monoclinic HfO2 (space group P21/c), Zr on Hf's site next to interstitial H, charge 0, spin 1/2, about C1 symmetry, nucleus: Hf with 7 O at 2.04 to 2.26 Å, 5.67 Å from the atom with the most spin / DD-PBE0 on HSE06 geometries (remark: this charge is never the stable one) / spin-up minus spin-down electron count in the atom's Voronoi cell: 0.004 electrons
SiO2(101) (α-cristobalite, 4.9 single silanols/nm²), band of the O-H stretch of weakly hydrogen-bonded OH bonded to Si and Zn (one mode per cell) at the reacting site before the step Zn-O-H* + Hf(NMe2)4 → Zn-O-Hf(NMe2)3* + HNMe2 (earlier: ZnMe2 binds at O-H and loses Me as CH4, then H2O replaces the grafted group's Me with OH, releasing CH4), 1.6 nm² cell / r²SCAN+rVV10 (remark: not checked against measurements) / surface-normal component of the infrared intensity per cell: 1.1 km/mol